Calculated properties

crystal & system & functional & remark & result \\
\hline
2H-MoS$_2$ (P63/mmc) with a substitutional Cl_S density of 3.7×10²⁰ cm⁻³ (1% of the S sublattice) & bulk layered crystal, periodic array of neutral dopants, at the undoped r2SCAN+rVV10 lattice, site symmetry m, no spin-orbit coupling & r2SCAN on r2SCAN+rVV10 geometries & not checked against measurements; another form is close in energy, and other methods may prefer it & electron–dopant scattering potential (rms matrix element × cell volume) for states 0.79 Å⁻¹ apart and 0.01 eV from the band edge 47 eV Å³ \\
gas-phase reaction MoH2Cp2 + SiH(NH2)3 → MoH3Cp + Si(NH2)3(cyclo[CHCHCHCHCH]) & second reactant: a molecular model of a hydride on nitride; surface modeled: silicon nitride & PBE0-D3(BJ)//ωB97X-D3(BJ) & not checked against measurements; the saddle lies below the separated products; another of the model's groups binds in the highest saddle, which may lie too low & singlet TS enthalpy relative to isolated reactants (T = 298 K) 193.5 kJ/mol \\
polar orthorhombic (Pca21) ZrO$_2$ with Al on 3.12% of the cation sites and V on 3.12% of the cation sites & stress-free, one quasi-random Zr30AlVO64 cell, lowest unconstrained path found for polarization reversal in 32 formula units & LDA & not checked against measurements & barrier height for polarization switching 9.3 meV per formula unit \\
amorphous In-Ga-Zn-O (In:Ga:Zn = 3:1:1) & O atom (bonded to 1 In, 2 Ga and 1 Zn; 2.77 Å from the defect) at interstitial H (charge -1; as H on metal; nearest metals Zn at 1.6 Å, In at 2.0 Å, In at 2.7 Å, Ga at 3.1 Å and In at 3.4 Å) & r²SCAN & such values missed their lab check; a learned potential made the glass; usually not the lowest form at this charge & ¹⁷O quadrupolar coupling constant C_Q 2.94 MHz; η (EFG) 0.89 \\
reaction ZrCpCl* → ZrCl* + (Cp)* on Al-terminated D023-ZrAl3(110) & - & optB88-vdW//rev-vdW-DF2 & this method puts whole depositions too far uphill & ΔE$_r$ (each adsorbed species calculated separately) 1.08 eV \\
cyclo[C(CH3)(O)CHCHCHCH] adsorbed on Rh(100) & - & RPBE//rev-vdW-DF2 & the same calculation in rev-vdW-DF2 missed its lab check & reaction energy to form it from the gases CH$_4$, H$_2$O and H$_2$ 7.18 eV \\
magnesium and vanadium co-doped zinc blende AlN, 8.33 at.% Mg and 4.17 at.% V on the cation sublattice & stress-free, one quasi-random Al42Mg4V2N48 cell & r²SCAN & not checked against measurements & a 4.402 angstrom \\
lone Zr ad-atom on W(100) & - & transition-state theory on PBEsol with r2SCAN+rVV10's prefactor & the same calculation in r2SCAN+rVV10 missed its lab check on barriers & single-path hopping rate in the second most favourable direction at 25 °C 3.1e-09 s⁻¹; single-path hopping rate in the second most favourable direction at 100 °C 5.2e-05 s⁻¹; single-path hopping rate in the second most favourable direction at 250 °C 3.3 s⁻¹; single-path hopping rate in the second most favourable direction at 400 °C 1600 s⁻¹ \\
the reaction H2O* + Cl* → HCl* + OH* on Al/Cu-terminated θ-CuAl2(101) & - & harmonic transition-state theory on RPBE//rev-vdW-DF2 & - & log10 k$_{fwd}$ (s⁻¹ per site, unit coverages) at 200 °C 7.1; log10 k$_{fwd}$ (s⁻¹ per site, unit coverages) at 300 °C 8.1; log10 k$_{fwd}$ (s⁻¹ per site, unit coverages) at 400 °C 8.8; log10 of the reverse reaction rate per site in s⁻¹ at unit coverages and 300 °C 11.8 \\
adsorbate-free Pt(111) & reaction NH3 → NH2* + H* (dissociative adsorption), 1.07 nm² cell & transition-state theory on rev-vdW-DF2//r2SCAN+rVV10 & r2SCAN+rVV10 missed its lab check on barriers; its electronic state is in doubt & log10 of the reaction rate per free site in s⁻¹ from the gas at 1 Torr and 300 °C 1.4; log10 of the reaction rate per free site in s⁻¹ from the gas at 1 Torr and 400 °C 1.6; log10(k/s⁻¹) from the adsorbed state at 100 °C -3.1; log10(k/s⁻¹) from the adsorbed state at 200 °C 0.2; log10(k/s⁻¹) from the adsorbed state at 300 °C 2.4; log10(k/s⁻¹) from the adsorbed state at 400 °C 4.0 \\
oxygen vacancy with an added hydrogen atom near the interface of SiO$_2$ deposited on the polar faces of GaN & 5.8 Å into the amorphous SiO2 from interface 1, the Ga face, (0001), of GaN against SiO2 & HSE06 & one site in one model; includes a wider rearrangement of the stack; not checked against measurements & H binding energy at fixed charge state q = +1 (free-atom reference, positive = bound) 4.16 eV \\
adsorbed Ru(acac)2(CO)$_2$ → adsorbed Ru(acac)(CO)$_2$ + adsorbed acac on Ru(10$\bar{1}$5) pre-covered by H at 8.9 nm⁻² & 1.69 nm² cell, acac: acetylacetonate & r2SCAN+rVV10//rev-vdW-DF2 & the same calculation in rev-vdW-DF2 missed its lab check on clean surfaces' barriers; the barrier may be too high, as the path starts above the reactants' lowest state; DFT didn't follow the whole path & activation energy from the adsorbed reactant 0.53 eV \\
CH$_3$C(CH$_3$)NCCH$_2$/NiSi(010) (Ni/Si-terminated, axis convention b < a < c) & - & r2SCAN+rVV10//rev-vdW-DF2 & the same calculation in rev-vdW-DF2 missed its lab check & reaction energy to form it from the gases CH$_4$, NH$_3$ and H$_2$ 4.18 eV \\
cubic yttrium oxide & hafnium–hydrogen complex (Hf$_{Y}$–H$_{i}$), charge 0, on the Y site with 6 O at 2.28 Å & r²SCAN & such values missed their lab check, which had only other elements & initial-state Y 3d core-level binding energy shift relative to the pristine crystal for an atom 2.0 Å from the defect center 0.12 eV; initial-state Y 3d core-level binding energy shift relative to the pristine crystal for an atom 2.5 Å from the defect center 0.03 eV; initial-state Y 3d core-level binding energy shift relative to the pristine crystal for an atom 3.4 Å from the defect center 0.06 eV; initial-state Y 3d core-level binding energy shift relative to the pristine crystal for an atom 4.4 Å from the defect center -0.03 eV; initial-state Y 3d core-level binding energy shift relative to the pristine crystal for an atom 4.9 Å from the defect center 0.19 eV \\
SiCl4 + (CH3)2NNH2 → SiCl3NHN(CH3)2 + HCl (gas-phase protonolysis) & - & CCSD(T)//ωB97X-D3(BJ) & the same calculation in ωB97M-V missed its lab check on activation energies & singlet TS enthalpy relative to isolated reactants (T = 298 K) 70.5 kJ/mol \\
InSb (F-43m) at a substitutional Zn doping level of 4.5×10²⁰ cm⁻³ (In-site dopant fraction x = 3.12%) & periodic array of neutral dopants, at the undoped r2SCAN+rVV10 lattice, no spin-orbit coupling & r²SCAN & the same calculation in HSE06 missed its lab check & calculated bandgap shift upon doping, measured between the host-like band edges 0.002 eV \\